DFT results

- Si3N4 on polar-face GaN, Ga atom (bonded to 3 N at 1.98 to 2.06 Å and 1 Ga at 2.61 Å; 1.8 Å from the defect's centre; 6.1 Å into the GaN from the interface at the Ga face (0001) of GaN) at an N vacancy (charge -1; 6.0 Å into the GaN from the interface at the N face (000-1) of GaN) in a stack: HSE (remark: one small model of the interface) IAO atomic charge of gallium in the electronic ground state 0.55 e
- Al0.25Ga0.75N coherently grown on (0001)-oriented GaN, Ga atom (bonded to 3 N at 1.95 to 2.00 Å; 1.9 Å from the defect's centre; 3.5 Å into the GaN from the interface at the Ga face (0001) of GaN) at an N vacancy (charge 0; spin moment 1 μB; 4.2 Å into the GaN from the interface at the Ga face (0001) of GaN) in a stack: HSE (remark: one small model of the interface; the alloy is an ordered stand-in) IAO atomic charge of gallium in the electronic ground state 0.62 e